Within transition-state theory on optB88-vdW//r2SCAN+rVV10 (no better than guessing on published processes), the initial uptake of bis(ethylbenzene)molybdenum after the inhibitor 3-hexyne (100 Pa; a layer with a one-molecule gap in each cell wherever it stays) on bare W(110) versus amorphous Si3N4 with 4.3 NH2 and 4.3 NH per nm² (precursor at 10 Pa) (remark: r2SCAN+rVV10 missed its lab check on sticking probabilities; first steps on ideal surfaces, not a film's selectivity; one patch of a glass that a learned potential made; the slab has a lower form; this approach missed its lab check on selectivity; uptake on Si3N4 is rough; uptake on W(110) is rough) is found to have a decadic logarithm of the uptake rate ratio r(W(110))/r(Si3N4) at 150 °C of 13.9, a decadic logarithm of the uptake rate ratio r(W(110))/r(Si3N4) at 250 °C of 11.3 and a decadic logarithm of the uptake rate ratio r(W(110))/r(Si3N4) at 350 °C of 9.5.